Simulation summary

| Crystal | Space group | Functional | CIE 1976 lightness | CIELAB red-green coordinate a* | CIELAB b* | Metric chroma C*$_{ab}$ |
|---|---|---|---|---|---|---|
| Pd2TiGe | I4/mmm | r²SCAN | 80 | -1 | 6 | 6 |
| hafnium zirconium nickel silicide (HfZr$_{2}$Ni$_{4}$Si$_{4}$) | Immm | r²SCAN | 75 | 1 | 2 | 2 |
| half-Heusler MnAuSb | - | r²SCAN | 82 | -6 | 8 | 10 |
| AuZn$_{6}$Ga intermetallic | P$\bar{1}$ | r²SCAN | 86 | -1 | -3 | 3 |
| Hf4GaP | I422 | r²SCAN | 74 | 1 | 0.00 | 1 |
| barium palladium aluminum phosphide (Ba$_{2}$Pd$_{6}$AlP) | R$\bar{3}$m | r²SCAN | 75 | 1 | -2 | 2 |
| Ba2Au6ZnSn | C2/m | r²SCAN | 83 | -1 | 5 | 5 |
| Ba$_{2}$Sr$_{4}$Sb$_{3}$F$_{2}$ | I4/mmm | r2SCAN+rVV10 | 60 | -4 | -5 | 7 |
| Nb2Ga | I4/mcm | r²SCAN | 79 | -1 | 1 | 1 |
| yttrium ruthenium rhodium germanide (Y$_{2}$RuRhGe$_{2}$) | Pmc2$_{1}$ | r²SCAN | 74 | -2 | 2 | 3 |
| YRu$_{2}$RhGa$_{4}$ intermetallic | R$\bar{3}$m | r²SCAN | 78 | -1 | 5 | 5 |
| strontium ruthenium copper germanide (SrRuCuGe$_{2}$) | I$\bar{4}$m2 | r²SCAN | 73 | 0.00 | 4 | 4 |